| Crystal | Symmetry | Case | Theory | Remark | Result |
|---|---|---|---|---|---|
| WN | No. 221 | interstitial molybdenum diffusion | r²SCAN | - | QTAIM charge of Mo in the ground-state configuration 1.39 e; Mo magnetic moment in the lowest-energy configuration 0.0 μB; defect relaxation volume in the ground state 7.8 Å3; shortest Mo-N distance in the lowest-energy state 2.14 Å |
| Cl-covered Ge(111) | - | reaction H(g) + Cl* → HCl(g) (abstraction by a radical) at a surface Ge atom, 1.25 nm² cell | rev-vdW-DF2//r2SCAN+rVV10 | r2SCAN+rVV10 missed its lab check on barriers | activation energy from the adsorbed state -0.01 eV; relative energy of the transition state (zero = separated reactants) -0.05 eV; barrier for the back reaction of the adsorbed products 1.21 eV; maximum uphill energy along the full pathway through desorption, from any state to any later one 0.14 eV |
| aqueous cleavage of the Si-Si bond of SiH3-SiH3 (a cluster model of silicon) by water (helped by H3PO4) | - | extra explicit H2O: 3, etchant: 1 mol/L, pathway: direct, no adduct | ωB97M-V/SMD//B3LYP-D4 | this method missed its lab check | gas-phase electronic component of the free-energy barrier at 25 °C 79.4 kJ mol⁻¹; implicit solvation contribution to the free energy barrier at 25 °C 8.9 kJ mol⁻¹; ΔZPE term of the free-energy barrier ΔG‡ at 25 °C 3.5 kJ mol⁻¹; thermal contribution to the activation enthalpy (excluding zero-point energy) at 25 °C -2.6 kJ mol⁻¹; entropic contribution (−TΔS‡) to the Gibbs free energy of activation at 25 °C 54.0 kJ mol⁻¹ |
| oxygen interstitial in low-density a-InGaZnO4 with a density of 5.53 g cm⁻³ | - | at a site where it rests at charge 0 as a peroxide ion, with O bonded to Zn at 2.05 Å, Zn at 2.05 Å, Zn at 2.35 Å, and O bonded to Zn at 2.14 Å, In at 2.20 Å, In at 2.26 Å | HSE06 | a learned potential made the glass; not checked against measurements, and a related check on crystals missed; the RPA puts such levels lower in energy; one site in one model | transition level ε(−2/0) measured down from the CBM 1.00 eV |
| the reaction Mo(NH3)Cl3* → Mo(NH2)Cl3* + H* on Mo/N-terminated β-Mo2N(001) | - | - | harmonic transition-state theory on r2SCAN+rVV10//rev-vdW-DF2 | the same calculation in rev-vdW-DF2 missed its lab check on barriers; may include the slab's own magnetism | log10(k1/s⁻¹), forward step, T = 200 °C 6.4; log10(k1/s⁻¹), forward step, T = 300 °C 7.4; log10(k1/s⁻¹), forward step, T = 400 °C 8.1; log10 of the backward rate constant in site⁻¹ s⁻¹ at 300 °C and unit coverages -1.8 |
| OH-terminated a-SiO2 with 0.7 HF/nm² adsorbed (rearranged structure) | - | reaction HF(g) → HF(surface, split or whole), 1.45 nm^2 surface supercell | HSE06//r2SCAN+rVV10 | not checked against measurements; a rebuilt layer, which a real surface needn't reach; one patch of a glass that a learned potential made | mean energy of reaction for building up this coverage from zero -1.07 eV |
| diamond cubic Si | No. 227 | platinum-oxygen pair (Pt(Si)–O(i)), charge state +1, Cs symmetry | PBEsol at r2SCAN's lattice | - | average O–Si bond length (2 bonds of the defect O, 64-site supercell, single k-point) 1.631 Å |
| fluorinated (-111) surface of monoclinic HfO2 with 18.3 F atoms per nm² | - | reaction Hf(C2H5)2* + F* + Zn(C2H5)2(g) → Hf(C2H5)3* + ZnF(C2H5)(g) at a top Hf atom (originally bonded to already come out onto the surface, 6.3 Å from its site, and has 6 F), rebuilt surface, 1.31 nm² simulation cell | ωB97M-V//r2SCAN+rVV10 | not checked against measurements; the surface has many rebuilt forms, and lower ones may exist; the surface is metastable, as it has a lower form | ligand uptake energy (negative = exothermic) 1.29 eV |
| bare (-111)-oriented monoclinic ZrO2 surface | - | ordered monolayer of the carboxylic acid C9H18O2 (R-COOH → RCOO* + H*, R = octyl, H* on a surface anion), Γ = 4.51 molecules nm⁻², 2/cell | r2SCAN+rVV10 on rev-vdW-DF2 geometries | this kind of calculation missed its lab check; such changes were mostly too negative | coating-induced vacuum level shift without band bending -1.33 eV |
| beta-Si3N4 | - | substitutional phosphorus on the silicon site (P(Si)), charge -2, spin 1/2, about C1 symmetry, nucleus: Si with 4 N at 1.72 to 1.75 Å, 2.89 Å from the atom with the most spin, mean of 2 alike | r2SCAN on HSE06 geometries | this charge is never the stable one; the isotropic part lacks core polarization | A_iso(²⁹Si) -35.3 MHz; axial component b of the ²⁹Si hyperfine tensor (A∥ = a + 2b) -2.06 MHz |
| amorphous In2O3 | - | O atom (bonded to 3 In; 2.60 Å from the defect) at interstitial H (charge -1; as H on metal; nearest metals In at 1.9 Å, In at 2.0 Å, In at 2.9 Å, In at 3.1 Å and In at 3.1 Å) | LAK on r2SCAN geometries | such values missed their lab check; a learned potential made the glass; usually not the lowest form at this charge | electric quadrupole coupling constant C_Q of the O-17 nucleus 5.51 MHz |
| wurtzite-phase Zn0.67Mg0.33O in which selenium occupies 8.33% of the anion positions | - | zero stress, one Zn32Mg16O44Se4 special quasirandom structure (SQS), single-domain | r²SCAN | not checked against measurements | stiffness matrix element C11 189 GPa; stiffness matrix element C12 106 GPa; stiffness matrix element C13 94 GPa; stiffness matrix element C33 189 GPa; stiffness matrix element C44 41 GPa |
| beryllium-doped Hf0.5Zr0.5O2 in the polar Pca2_1 phase, Be on 3.12% of cation sites with compensating V_O on 1.56% of O sites | - | (111) film, in-plane biaxial strain -2%, a single quasi-random Zr16Hf15BeO63 configuration | r²SCAN | not checked against measurements | mean static relative permittivity at constant strain 24.7; εzz^S (static, z along the film normal) 24.3; mean electronic dielectric constant 4.82; long-axis (a) static dielectric constant, strain-clamped 22.1; strain-clamped static dielectric constant εbb 24.9; polar-axis (c) static dielectric constant, strain-clamped 27.0 |
| one Y adatom on free-standing monolayer 1H-MoS2 with a 21.8° pentagon/heptagon tilt grain boundary (S-S bonded) | - | - | r2SCAN+rVV10 | this method missed its lab check | E_ads at the most favorable site, referenced to the isolated atom, positive for binding 6.04 eV; ETS (through-sheet penetration, free atom = 0) -4.84 eV; energy relative to bulk Y at its deepest site -1.71 eV; energy relative to bulk Y at the transition state for passing through -0.50 eV; most favourable site energy, adatom on the perfect sheet taken as zero -3.40 eV; energy relative to an adatom on the pristine sheet at the transition state for passing through -2.20 eV |
| adsorbate-free AlN(10-10) | - | etch step *AlCl + HCl(g) → *AlCl-Cl + H (on 1 N) (HCl splitting its H-Cl bond; once the site has reacted with 1 HCl), supercell cross-section 0.93 nm² | r2SCAN+rVV10 | not checked against measurements; other bonds change too; the product isn't quite the equation's | energy of the product state with respect to the non-interacting reactants -2.94 eV |
| C | No. 227 | isotropic in-plane tensile strain, (110) orientation, out-of-plane lattice spacing optimized | PBEsol | - | in-plane Cauchy stress (σ1 + σ2)/2 under 0.8% biaxial strain 9.71 GPa; in-plane Cauchy stress (σ1 + σ2)/2 under 2% biaxial strain 23.1 GPa; in-plane Cauchy stress (σ1 + σ2)/2 under 4% biaxial strain 42.4 GPa; in-plane Cauchy stress (σ1 + σ2)/2 under 6% biaxial strain 58.2 GPa; in-plane Cauchy stress (σ1 + σ2)/2 under 8% biaxial strain 70.9 GPa; in-plane Cauchy stress (σ1 + σ2)/2 under 10% biaxial strain 80.5 GPa |
| RhSi | No. 62 | freestanding NW (wire axis ∥ [010], D = 0.58 nm), 6 atoms/cell, cell formula Rh3Si3, 300 K, I ∥ wire axis | PBEsol on rescaled r2SCAN geometries | not checked against measurements | Sharvin conductance 1.99 G₀; Sharvin conductance per unit area 0.586 ×10¹⁵ S/m²; Sharvin conductance per unit area relative to the bulk value 1.54; relative conductivity σ/σ_bulk (constant-τ approximation, same τ for both) 0.967 |
| EtOH adsorbed on TiN(111), with a full layer of O in the places of the next N, and H on one O in three | - | intact molecule, surface coverage 1.08 nm^-2 | r2SCAN+rVV10 | an idealized termination | net atoms-in-molecules (Bader) charge on the adsorbate 0.03 e; work function shift upon adsorption 0.02 eV |
| fourth transition state in the aqueous cleavage of the Si-O bond of SiF3-OSi(OH)2F (a cluster model of SiO2) by OH⁻ | - | 3 further explicit waters, etchant at 1 mol/L, associative path; at this point: Si-O breaks and 3 H transfers | ωB97M-V/SMD//B3LYP-D4 | - | Si-O WBO (bond to leaving group) 0.43; charge of the central Si in Knizia's intrinsic atomic orbital scheme 1.92 e; IAO-derived partial atomic charge on the O being displaced -1.00 e |
| gaseous Mo(PF3)3⁺ | - | doublet, cation of: tris(trifluorophosphine)molybdenum | ωB97X-D3(BJ) | - | zero point energy (ZPE) 0.905 eV |
| gaseous carbonyl fluoride (COF2) | - | C atom (bonded to O and 2 F), molecule in isolation | RPBE ΔSCF on r2SCAN+rVV10 geometries | - | vacuum-referenced C 1s core-level binding energy calibrated against one experimental peak 299.05 eV; C 1s chemical shift referenced to the carbon atom bonded to 4 H in the free CH4 molecule 8.21 eV |
| two-atom system of uncharged Be and Sb in free space | - | lowest state found, E(AB) − E(A) − E(B) | scalar-relativistic r2SCAN | not checked against measurements | energy relative to the separated atoms at R = 0.9 Å 66.67 eV; energy relative to the separated atoms at R = 1 Å 44.11 eV; energy relative to the separated atoms at R = 1.1 Å 29.91 eV; energy relative to the separated atoms at R = 1.2 Å 20.51 eV; energy relative to the separated atoms at R = 1.3 Å 14.04 eV; energy relative to the separated atoms at R = 1.4 Å 9.492 eV |
| adlayer of MeCp on Sc/Si-terminated ScSi(010) (axes c < a < b) | - | cell cross-section 1.16 nm^2 | RPBE//rev-vdW-DF2 | not checked against measurements | ΔEf per adsorbate at 0.9 nm^-2 vs. CH4(g) and H2(g), mean 6.03 eV; ΔEf per adsorbate at 1.7 nm^-2 vs. CH4(g) and H2(g), mean 6.09 eV; ΔEf per adsorbate at 2.6 nm^-2 vs. CH4(g) and H2(g), mean 6.52 eV; ΔEf per adsorbate at 3.4 nm^-2 vs. CH4(g) and H2(g), mean 6.98 eV; ΔEf per adsorbate at 4.3 nm^-2 vs. CH4(g) and H2(g), mean 7.34 eV |
| amorphous In-Zn-O with In:Zn = 1:3 | - | O atom (neighbours Zn at 1.92 Å (which has 4 O), Zn at 2.01 Å (4 O), Zn at 2.04 Å (4 O), In at 2.09 Å (6 O)), no defects, quench #3, broadening = 1 eV, energy calibrated to expt. ZnO peak | LAK with a full core hole on r2SCAN geometries | such values missed their lab check; a learned potential made the glass | O K-edge XANES onset energy at σ = 0.25 Mb 531.81 eV; center of gravity of the O K-edge absorption from 528 to 548 eV 538.65 eV; O K-edge XANES peak energy (peak 1 of 3) 534.2 eV; O K-edge absorption peak energy (2nd of 3 peaks) 536.0 eV; O K-edge photoabsorption peak location (no. 3 of 3) 538.6 eV |
| 4H-SiC | - | substitutional vanadium on the silicon site, polytype 4H, cubic (k) Si lattice site, charge state q = +1 | HSE06 | from a small supercell, whose images affect the defect strongly | d(V–C) for the 3 closest C atoms 1.91 Å; V–C bond-stretching stiffness for each of the 3 C atoms closest to V 13.0 eV/Å²; d(V–C) for the 4th nearest C atom 1.92 Å; spring constant along the line from vanadium to the 4th closest carbon atom 12.1 eV/Å² |
| free-standing 2H-MoSe2 monolayer with an adsorbed Pd atom | - | - | rev-vdW-DF2 | not checked against measurements | E_f(q = 0), μ_Pd = μ(fcc Pd) 1.85 eV |
| H_i in a-In-Zn-O (In:Zn = 5:1) | - | total charge -1, r(H–In)₁ = 1.87 Å, r(H–In)₂ = 2.15 Å, r(H···O) = 2.56 Å to the nearest O | r²SCAN | a learned potential made the glass; this method's wavenumbers just missed their lab check | maximum harmonic vibrational wavenumber of H 1280 cm⁻¹; q_Bader(H) -0.42 e |
| the Σ7 (111) twist grain boundary in fcc Cu | - | - | r²SCAN | this method missed its lab check | grain boundary formation energy 0.41 J m⁻²; excess volume per unit area 0.11 Å |
| interstitial hydrogen in amorphous indium gallium zinc oxide (In:Ga:Zn = 3:1:2) | - | mean over 6 sites with 3 In around the hydroxyl's O | HSE06 | a learned potential made the glass; not checked against measurements | Ea,min (single proton hop to another O, q = +1) 0.74 eV |
| polar orthorhombic (Pca21) HfO2 with La on 3.12% of the cation sites and F on 1.56% of the anion sites | - | stress-free, one quasi-random Hf31LaO63F cell, uniform polarization reversal with the polar and spacer layers swapping roles | HSE06 on r2SCAN+rVV10 geometries | not checked against measurements; may be too low, as this method's own top may lie elsewhere | switching barrier Eb 45.1 meV per formula unit |
| gaseous N2H2⁺ | - | doublet, cation of: diazene | ωB97X-D3(BJ) | - | bond length between N and H 1.044 Å; R_N–N 1.155 Å |
| amorphous Zn2SiO4 | - | reaction Si-O + H2O → Si-OH + H-O of one molecule with one Si-O bond, at one 1.66 Å bond picked as typical, with the attacked Si bonded to 4 O, and the leaving O to 2 Si and 1 Zn at angles of 120° and 121° to the bond | transition-state theory on r2SCAN+rVV10 | not checked against measurements; a learned potential made the glass; other bonds change too; may be several orders of magnitude too high; the search is unsure in glasses with a metal; the highest of 2 saddles; rough, as the saddle's unstable mode wasn't resolved; includes a lasting rearrangement of the glass; no tunnelling or back reaction | log10 per-bond rate (s⁻¹, equilibrated with 1 bar of gas, 25 °C) -21.0 |